First-principles data

interstitial boron close to the interface of SiO$_2$ with the (001) face of silicon (model 2), 0.6 Å into the Si from interface 1, bonded to 2 O + 1 Si at charge +1, bonded to 2 O + 1 Si at charge -1 | r2SCAN (remark: one site in one model; one charge is only metastable; includes a wider rearrangement of the stack; not converged with the cell's size; the same calculation in HSE06 missed its lab check) | transition level above valence band of Si (0/-1) 0.91 eV